Simulation summary

Task: estimate the ωB97M-V/C-PCM//B3LYP-D4 result for P-F bond rupture in [PH(O)2-F]⁻ by H3O⁺ attack (aqueous acid hydrolysis) (plus 3 explicit H2O, etchant conc. 1 M, proceeding associatively) (remark: this method missed its lab check; probably too high, as the hydronium must stay beside the bond).
Answer: free energy of the pre-reaction complex with respect to the isolated reactants at 25 °C -9.6 kJ mol⁻¹, ΔG_TS1 referenced to the separate reactants (P–O bond making and H transfer, T = 25 °C) 72.8 kJ mol⁻¹, G_rel of the 1st intermediate (adduct, T = 25 °C, referenced to separated reactants) 73.1 kJ mol⁻¹, relative Gibbs energy of the adduct INT2 (25 °C, separated reactants as zero) 25.2 kJ mol⁻¹, relative Gibbs energy of transition state 3 (P-F cleavage and 2 H transfers, separated reactants = 0, 25 °C) 42.9 kJ mol⁻¹ and ΔGPC relative to isolated reactants (T = 25 °C) -22.3 kJ mol⁻¹

Q: What does ωB97M-V/C-PCM//B3LYP-D4 give for the aqueous cleavage of the Si-N bond of SiF3-NHSiH3 (a cluster model of silicon nitride) by NH2OH (by its O) (3 further explicit waters, etchant at 1 mol/L, associative path) (remark: this method missed its lab check)?
A: The free energy of the pre-reaction complex with respect to the isolated reactants at 25 °C is 29.1 kJ mol⁻¹, the G_rel of the 1st intermediate (adduct, T = 25 °C, referenced to separated reactants) is 25.4 kJ mol⁻¹, the Gibbs free energy change from the isolated reactants to the second transition state (hydrogen transfer) at 25 °C is 38.7 kJ mol⁻¹, the relative Gibbs energy of the adduct INT2 (25 °C, separated reactants as zero) is -10.3 kJ mol⁻¹, the G(TS3, Si-O forming) − G(separated reactants) at 25 °C is 22.5 kJ mol⁻¹ and the relative free energy ΔG of the adduct INT3 at 25 °C with the separated reactants as reference is 12.5 kJ mol⁻¹.

Q: What does DLPNO-CCSD(T)/CBS//B3LYP-D4 plus ωB97M-V/SMD solvation give for the aqueous cleavage of the Al-N bond of [Al(OH)3-NH2]⁻ (a cluster model of AlN in an alkali) by HF with H3O⁺ (3 further explicit waters, etchant at 1 mol/L, its parts already together, a path on which the metal first binds the new group) (remark: this method missed its lab check; includes the metal's uptake of water; the metal may hold too few waters)?
A: The free energy of the pre-reaction complex with respect to the isolated reactants at 25 °C is -132.8 kJ mol⁻¹, the ΔG_TS1 vs. isolated reactants (Al–F bond making plus 3 H transfers, T = 25 °C) is -111.9 kJ mol⁻¹, the G_rel of the intermediate after coordination of a new non-water ligand to the metal and before bond cleavage (25 °C, reference: separated reactants) is -180.5 kJ mol⁻¹, the Gibbs free energy change ΔG on going from the separated reactants to the second TS (Al–N scission) at 25 °C is -151.0 kJ mol⁻¹ and the ΔGPC relative to isolated reactants (T = 25 °C) is -190.0 kJ mol⁻¹.

Task: estimate the ωB97M-V/C-PCM//B3LYP-D4 result for the aqueous Ge(OH)3-H + OH⁻ reaction (Ge-H bond broken) (plus 3 explicit H2O, etchant conc. 1 M, proceeding associatively) (remark: this method missed its lab check).
Answer: free energy of the pre-reaction complex with respect to the isolated reactants at 25 °C -2.7 kJ mol⁻¹, ΔG_TS1 referenced to the separate reactants (Ge–O bond making and H transfer, T = 25 °C) 17.9 kJ mol⁻¹, G_rel of the 1st intermediate (adduct, T = 25 °C, referenced to separated reactants) -2.8 kJ mol⁻¹, Gibbs free energy change ΔG on going from the separated reactants to the second TS (Ge–H scission) at 25 °C 82.2 kJ mol⁻¹, Gibbs energy of the 2nd intermediate with respect to the infinitely separated reactants at 25 °C (bond ruptured, new group attached to the centre) 68.9 kJ mol⁻¹ and Gibbs energy ΔG of transition state 3 (hydrogen transfer step) with respect to infinitely separated reactants at 25 °C 75.9 kJ mol⁻¹

Task: estimate the ωB97M-V/C-PCM//B3LYP-D4 result for aqueous-phase scission of the indium–antimony bond in InCl2(H2O)-SbH2 (a molecular model for InSb) by H3PO4 (3 additional explicit waters, etchant concentration 1 mol/L, via initial coordination of the entering group to the metal) (remark: this method missed its lab check; includes the metal's uptake of water; the metal may hold too few waters).
Answer: free energy of the pre-reaction complex with respect to the isolated reactants at 25 °C 7.8 kJ mol⁻¹, free energy of the In–O bond-forming transition state TS1 relative to the isolated reactants at 25 °C 12.2 kJ mol⁻¹, relative free energy ΔG of IM1 at 25 °C (bond still intact, new ligand other than water at the metal centre, separated reactants taken as zero) -12.7 kJ mol⁻¹, Gibbs free energy of TS2 (2 H transfers) relative to the separated reactants at 25 °C 103.6 kJ mol⁻¹, Gibbs energy of the 2nd intermediate with respect to the infinitely separated reactants at 25 °C (bond retained, new group other than water coordinated to the metal) 26.1 kJ mol⁻¹ and Gibbs free energy change from the isolated reactants to transition state 3 (indium–antimony bond scission) at 25 °C 41.1 kJ mol⁻¹

Q: What does r²SCAN-D4/SMD//B3LYP-D4 give for Ga–O bond rupture by aqueous H3PO4 attack on gallium silicate modeled as the [Ga(OH)3–OSi(OH)3]⁻ cluster (3 additional explicit waters, etchant concentration 1 mol/L, via initial coordination of the entering group to the metal) (remark: this method missed its lab check; includes the metal's uptake of water; the metal may hold too few waters; forms with a further bridge, which can be much lower, were left out)?
A: The free energy of the pre-reaction complex with respect to the isolated reactants at 25 °C is -33.8 kJ mol⁻¹, the free energy of the Ga–O bond-forming transition state TS1 relative to the isolated reactants at 25 °C is -8.7 kJ mol⁻¹, the relative free energy ΔG of IM1 at 25 °C (bond still intact, new ligand other than water at the metal centre, separated reactants taken as zero) is -50.2 kJ mol⁻¹, the Gibbs free energy change from the isolated reactants to the second transition state (hydrogen transfer) at 25 °C is -24.4 kJ mol⁻¹, the Gibbs energy of the 2nd intermediate with respect to the infinitely separated reactants at 25 °C (bond retained, new group other than water coordinated to the metal) is -24.9 kJ mol⁻¹ and the ΔGPC relative to isolated reactants (T = 25 °C) is -38.9 kJ mol⁻¹.

Q: What does ωB97M-V/C-PCM//B3LYP-D4 give for the aqueous cleavage of the Si-O bond of Si(CH2NH2)(OH)2-OSiH3 (a cluster model of a low-k film or a silane's monolayer) by acid hydrolysis with H3O⁺ (plus 3 explicit H2O, etchant conc. 1 M, proceeding associatively) (remark: this method missed its lab check)?
A: The free energy of the pre-reaction complex with respect to the isolated reactants at 25 °C is -91.0 kJ mol⁻¹, the ΔG(separated reactants → intermediate adduct) at 25 °C is -13.3 kJ mol⁻¹ and the ΔGPC relative to isolated reactants (T = 25 °C) is -73.6 kJ mol⁻¹.

Q: What does DLPNO-CCSD(T)/CBS//B3LYP-D4 plus ωB97M-V/SMD solvation give for F⁻-induced Si–Si bond scission in the silicon model cluster Si(SiH3)(OH)F–SiH3 in water (plus 3 explicit H2O, etchant conc. 1 M, proceeding associatively) (remark: this method missed its lab check)?
A: The free energy of the pre-reaction complex with respect to the isolated reactants at 25 °C is 19.8 kJ mol⁻¹, the G_rel of the 1st intermediate (adduct, T = 25 °C, referenced to separated reactants) is 9.2 kJ mol⁻¹, the free energy of the Si–Si cleavage transition state TS2 at 25 °C relative to the reactants at infinite separation is 52.2 kJ mol⁻¹, the Gibbs energy of the 2nd intermediate with respect to the infinitely separated reactants at 25 °C (bond ruptured, new group attached to the centre) is 38.1 kJ mol⁻¹, the Gibbs free energy of TS3 (2 H transfers) relative to the separated reactants at 25 °C is 51.4 kJ mol⁻¹ and the ΔGPC relative to isolated reactants (T = 25 °C) is -106.4 kJ mol⁻¹.

Task: estimate the ωB97M-V/C-PCM//B3LYP-D4 result for the aqueous cleavage of the Si-H bond of Si(SiH3)3-H (a cluster model of silicon) by NH2O⁻ (3 further explicit waters, etchant at 1 mol/L, associative path) (remark: this method missed its lab check).
Answer: free energy of the pre-reaction complex with respect to the isolated reactants at 25 °C 28.1 kJ mol⁻¹, free energy of the Si–O bond-forming transition state TS1 relative to the isolated reactants at 25 °C 29.3 kJ mol⁻¹, ΔG(separated reactants → intermediate adduct) at 25 °C 7.4 kJ mol⁻¹, ΔG‡ of TS2 (Si–H scission with H transfer, 25 °C) measured from the separated reactants 75.4 kJ mol⁻¹ and ΔGPC relative to isolated reactants (T = 25 °C) -45.7 kJ mol⁻¹

Task: estimate the ωB97M-V/SMD//B3LYP-D4 result for the reaction of the F⁻ anion with Si(OH)3–OSi(OH)3 (model compound for SiO2) that cleaves the Si–O linkage in water (no further explicit waters, etchant at 1 mol/L, associative path) (remark: this method missed its lab check; with so few waters the separated reactants lie too high, so the etchant seems too reactive).
Answer: free energy of the pre-reaction complex with respect to the isolated reactants at 25 °C -64.5 kJ mol⁻¹, free energy of the Si–F bond-forming transition state TS1 relative to the isolated reactants at 25 °C -41.6 kJ mol⁻¹, ΔG(separated reactants → intermediate adduct) at 25 °C -63.5 kJ mol⁻¹, Gibbs free energy change ΔG on going from the separated reactants to the second TS (Si–O scission) at 25 °C -24.7 kJ mol⁻¹ and ΔGPC relative to isolated reactants (T = 25 °C) -36.8 kJ mol⁻¹

Task: estimate the PBE0-D3(BJ)/SMD//B3LYP-D4 result for the aqueous cleavage of the Si-O bond of Si(OH)F2-OSiH3 (a cluster model of SiO2) by H2SO4 (3 further explicit waters, etchant at 1 mol/L, its parts already together, associative path) (remark: this method missed its lab check).
Answer: free energy of the pre-reaction complex with respect to the isolated reactants at 25 °C 16.6 kJ mol⁻¹, free energy of the Si–O bond-forming transition state TS1 relative to the isolated reactants at 25 °C 42.7 kJ mol⁻¹, G_rel of the 1st intermediate (adduct, T = 25 °C, referenced to separated reactants) 38.7 kJ mol⁻¹, relative Gibbs energy of the adduct INT2 (25 °C, separated reactants as zero) 66.7 kJ mol⁻¹, Gibbs free energy change from the isolated reactants to transition state 3 (silicon–oxygen bond scission) at 25 °C 73.1 kJ mol⁻¹ and ΔGPC relative to isolated reactants (T = 25 °C) 38.4 kJ mol⁻¹

Task: estimate the r²SCAN-D4/SMD//B3LYP-D4 result for the aqueous oxidation of the Si-Si bond of SiH2(OH)-SiH2SiH3 (a cluster model of silicon) by H2O2 (3 further explicit waters, etchant at 1 mol/L, multistep oxidation) (remark: this method missed its lab check).
Answer: free energy of the pre-reaction complex with respect to the isolated reactants at 25 °C 17.1 kJ mol⁻¹, ΔG_TS1 referenced to the separate reactants (Si–O bond making and H transfer, T = 25 °C) 59.8 kJ mol⁻¹, ΔG(separated reactants → intermediate adduct) at 25 °C 58.2 kJ mol⁻¹, G_rel of TS2 (Si–O formation + Si–Si scission + O–O scission + H transfer, 25 °C, zero at isolated reactants) 56.4 kJ mol⁻¹ and ΔGPC relative to isolated reactants (T = 25 °C) -495.7 kJ mol⁻¹

Q: What does ωB97M-V/SMD//B3LYP-D4 give for the aqueous oxidation of the Ge-H bond of GeH3-H by peracetic acid (3 further explicit waters, etchant at 1 mol/L, one-step oxidation) (remark: this method missed its lab check)?
A: The free energy of the pre-reaction complex with respect to the isolated reactants at 25 °C is 21.3 kJ mol⁻¹ and the ΔGPC relative to isolated reactants (T = 25 °C) is -340.5 kJ mol⁻¹.

Q: What does r²SCAN-D4/SMD//B3LYP-D4 give for the cleavage of the Ge–Si bond by aqueous HF2⁻ in the GeHF2-SiH3 cluster model of SiGe (plus 3 explicit H2O, etchant conc. 1 M, proceeding associatively) (remark: this method missed its lab check)?
A: The free energy of the pre-reaction complex with respect to the isolated reactants at 25 °C is 21.9 kJ mol⁻¹, the G_rel of the 1st intermediate (adduct, T = 25 °C, referenced to separated reactants) is 2.3 kJ mol⁻¹, the ΔG(TS2) vs. separated reactants (Ge–F formation, 2 H transfers, 25 °C) is 60.1 kJ mol⁻¹, the relative Gibbs energy of the adduct INT2 (25 °C, separated reactants as zero) is 44.6 kJ mol⁻¹, the Gibbs free energy change from the isolated reactants to the third transition state (coupled Ge-Si cleavage and H transfer) at 25 °C is 129.7 kJ mol⁻¹ and the ΔGPC relative to isolated reactants (T = 25 °C) is -22.8 kJ mol⁻¹.

Q: What does r²SCAN-D4/SMD//B3LYP-D4 give for the aqueous cleavage of the Si-Si bond of Si(SiH3)(CH3)(OH)-SiH3 (a cluster model of silicon with carbon) by water (3 additional explicit water molecules, pure water, direct pathway without an adduct) (remark: this method missed its lab check)?
A: The free energy of the pre-reaction complex with respect to the isolated reactants at 25 °C is 9.0 kJ mol⁻¹, the ΔG(TS1) vs. separated reactants (Si-O forms, Si-Si breaks, H transfer, 25 °C) is 103.5 kJ mol⁻¹, the ΔG(separated reactants → intermediate) at 25 °C, with the bond cleaved and a new substituent on the central atom is 73.0 kJ mol⁻¹ and the ΔGPC relative to isolated reactants (T = 25 °C) is -81.5 kJ mol⁻¹.

Q: What does LC-ωPBE-D3(BJ)/SMD//B3LYP-D4 give for Si–O bond cleavage in Si(CH3)3-OSi(OH)3 (silylated oxide or low-k film cluster model) by NH2O⁻ in aqueous solution (plus 3 explicit H2O, etchant conc. 1 M, proceeding associatively) (remark: this method missed its lab check)?
A: The free energy of the pre-reaction complex with respect to the isolated reactants at 25 °C is -24.2 kJ mol⁻¹, the free energy of the Si–O bond-forming transition state TS1 relative to the isolated reactants at 25 °C is 72.4 kJ mol⁻¹, the ΔG(separated reactants → intermediate adduct) at 25 °C is 49.5 kJ mol⁻¹, the Gibbs free energy change ΔG on going from the separated reactants to the second TS (Si–O scission) at 25 °C is 66.9 kJ mol⁻¹ and the ΔGPC relative to isolated reactants (T = 25 °C) is 15.2 kJ mol⁻¹.

Q: What does r²SCAN-D4/SMD//B3LYP-D4 give for the hydrolytic cleavage of the Si-Si bond of SiH2(OH)-SiH3 in liquid water (cluster model for Si) (3 additional explicit water molecules, pure water, direct pathway without an adduct) (remark: this method missed its lab check)?
A: The free energy of the pre-reaction complex with respect to the isolated reactants at 25 °C is 9.2 kJ mol⁻¹, the ΔG(TS1) vs. separated reactants (Si-O forms, Si-Si breaks, H transfer, 25 °C) is 98.8 kJ mol⁻¹, the ΔG(separated reactants → intermediate) at 25 °C, with the bond cleaved and a new substituent on the central atom is 69.1 kJ mol⁻¹ and the ΔGPC relative to isolated reactants (T = 25 °C) is -88.9 kJ mol⁻¹.

Task: estimate the ωB97M-V/C-PCM//B3LYP-D4 result for the cleavage of the Si–Si bond in the Si cluster model SiH2(OH)-SiH2F by aqueous OH⁻ (plus 3 explicit H2O, etchant conc. 1 M, proceeding associatively) (remark: this method missed its lab check).
Answer: free energy of the pre-reaction complex with respect to the isolated reactants at 25 °C -14.1 kJ mol⁻¹, ΔG_TS1 referenced to the separate reactants (Si–O bond making and H transfer, T = 25 °C) 26.2 kJ mol⁻¹, G_rel of the 1st intermediate (adduct, T = 25 °C, referenced to separated reactants) -16.9 kJ mol⁻¹, free energy of the Si–Si cleavage transition state TS2 at 25 °C relative to the reactants at infinite separation 1.1 kJ mol⁻¹, Gibbs energy of the 2nd intermediate with respect to the infinitely separated reactants at 25 °C (bond ruptured, new group attached to the centre) -28.2 kJ mol⁻¹ and Gibbs energy ΔG of transition state 3 (hydrogen transfer step) with respect to infinitely separated reactants at 25 °C -22.9 kJ mol⁻¹

Q: What does ωB97M-V/SMD//B3LYP-D4 give for the aqueous cleavage of the Si-O bond of Si(OH)2F-OSi(OH)3 (a cluster model of SiO2) by H2PO4⁻ (3 further explicit waters, etchant at 1 mol/L, associative path) (remark: this method missed its lab check)?
A: The free energy of the pre-reaction complex with respect to the isolated reactants at 25 °C is -17.7 kJ mol⁻¹, the free energy of the Si–O bond-forming transition state TS1 relative to the isolated reactants at 25 °C is 11.2 kJ mol⁻¹, the ΔG(separated reactants → intermediate adduct) at 25 °C is 3.3 kJ mol⁻¹, the ΔG‡ of the second TS (Si–O scission with H transfer, 25 °C) measured from the separated reactants is 32.7 kJ mol⁻¹ and the ΔGPC relative to isolated reactants (T = 25 °C) is 2.0 kJ mol⁻¹.

Task: estimate the ωB97M-V/SMD//B3LYP-D4 result for the aqueous cleavage of the Si-O bond of SiF3-OSiH3 (a cluster model of SiO2) by HF with acetic acid (3 further explicit waters, etchant at 1 mol/L, its parts already together, associative path) (remark: this method missed its lab check).
Answer: free energy of the pre-reaction complex with respect to the isolated reactants at 25 °C 22.0 kJ mol⁻¹, ΔG_TS1 referenced to the separate reactants (Si–F bond making and H transfer, T = 25 °C) 24.9 kJ mol⁻¹, G_rel of the 1st intermediate (adduct, T = 25 °C, referenced to separated reactants) -3.6 kJ mol⁻¹, ΔG(TS2) vs. separated reactants (Si–O formation, 2 H transfers, 25 °C) 12.6 kJ mol⁻¹, relative Gibbs energy of the adduct INT2 (25 °C, separated reactants as zero) -11.3 kJ mol⁻¹ and Gibbs free energy change from the isolated reactants to transition state 3 (silicon–oxygen bond scission) at 25 °C 16.7 kJ mol⁻¹

Task: estimate the ωB97M-V/SMD//B3LYP-D4 result for Si–Br bond scission via acid hydrolysis with H3O⁺(aq) in the post-halogen-etch silicon model cluster Si(SiH3)3–Br (plus 3 explicit H2O, etchant conc. 1 M, proceeding associatively) (remark: this method missed its lab check; a structure keeps a stray imaginary mode; probably too high, as the hydronium must stay beside the bond).
Answer: free energy of the pre-reaction complex with respect to the isolated reactants at 25 °C 32.2 kJ mol⁻¹

Q: What does LC-ωPBE-D3(BJ)/SMD//B3LYP-D4 give for aqueous-phase scission of the zirconium–oxygen bond in Zr(OH)3-OZr(OH)3 (a molecular model for ZrO2) by HCl (3 additional explicit water molecules, 1 M preassociated etchant, incoming ligand binds to the metal first) (remark: this method missed its lab check; includes the metal's uptake of water; the metal may hold too few waters; forms with a further bridge, which can be much lower, were left out)?
A: The free energy of the pre-reaction complex with respect to the isolated reactants at 25 °C is -96.2 kJ mol⁻¹, the free energy of the Zr–Cl bond-forming transition state TS1 relative to the isolated reactants at 25 °C is -87.7 kJ mol⁻¹, the G_rel of the intermediate after coordination of a new non-water ligand to the metal and before bond cleavage (25 °C, reference: separated reactants) is -119.1 kJ mol⁻¹, the Gibbs free energy change ΔG on going from the separated reactants to the second TS (Zr–O scission) at 25 °C is -70.6 kJ mol⁻¹ and the ΔGPC relative to isolated reactants (T = 25 °C) is -85.9 kJ mol⁻¹.

Q: What does ωB97M-V/C-PCM//B3LYP-D4 give for aqueous-phase scission of the indium–oxygen bond in In(OH)F(H2O)-OIn(OH)2(H2O) (a molecular model for In2O3) by H3PO4 (3 additional explicit waters, etchant concentration 1 mol/L, via initial coordination of the entering group to the metal) (remark: this method missed its lab check; includes the metal's uptake of water; the metal may hold too few waters; forms with a further bridge, which can be much lower, were left out)?
A: The free energy of the pre-reaction complex with respect to the isolated reactants at 25 °C is -83.0 kJ mol⁻¹, the free energy of the In–O bond-forming transition state TS1 relative to the isolated reactants at 25 °C is -78.2 kJ mol⁻¹, the G_rel of the intermediate after coordination of a new non-water ligand to the metal and before bond cleavage (25 °C, reference: separated reactants) is -139.1 kJ mol⁻¹, the Gibbs free energy change ΔG on going from the separated reactants to the second TS (In–O scission) at 25 °C is -87.0 kJ mol⁻¹ and the ΔGPC relative to isolated reactants (T = 25 °C) is -81.4 kJ mol⁻¹.

Task: estimate the ωB97M-V/SMD//B3LYP-D4 result for the aqueous cleavage of the Si-H bond of Si(OH)-H on an edge of a ten-atom cage cut from silicon and capped with H, as on a (100) face (a cluster model of silicon) by F⁻ (plus 3 explicit H2O, etchant conc. 1 M, proceeding associatively) (remark: this method missed its lab check).
Answer: free energy of the pre-reaction complex with respect to the isolated reactants at 25 °C 17.6 kJ mol⁻¹, ΔG(separated reactants → intermediate adduct) at 25 °C 25.2 kJ mol⁻¹, Gibbs energy ΔG of the second TS (silicon–hydrogen bond cleavage and 2 hydrogen transfers) relative to the separate reactants at 25 °C 86.4 kJ mol⁻¹ and ΔGPC relative to isolated reactants (T = 25 °C) -44.7 kJ mol⁻¹